DFT results

r²SCAN run on RbLiNp2S4 (Cmcm) finished: E_above_hull = 0.0 meV/atom, atomisation energy per atom = 4.81 eV per atom, volumetric mass density = 5.61 g/cm3
r2SCAN+rVV10 run on monoclinic BaPuBr4 (C2/c, #15) finished: volume per atom = 33 A^3/atom